Q: What does SCAN give for monoclinic magnesium beryllium nickel oxide (Mg3Be3NiO8) (C2/m, No. 12) (remark: doubtful: the cell and its end members may not have kept one structure)?
A: The ΔH_mix relative to Mg6NiO8 (Fm-3m) and Be6NiO8 (Fm-3m) is 104.8 meV atom⁻¹.

Task: estimate the HSE12 result for Mg5BeNiO8 (Immm) (remark: doubtful: the cell and its end members may not have kept one structure).
Answer: ΔH_mix relative to Mg6NiO8 (Fm-3m) and Be6NiO8 (Fm-3m) 49.53 meV atom⁻¹

Q: What does HSE12 give for MgBe5NiO8 (Immm) (remark: doubtful: the cell and its end members may not have kept one structure)?
A: The ΔH_mix relative to Mg6NiO8 (Fm-3m) and Be6NiO8 (Fm-3m) is 56.00 meV atom⁻¹.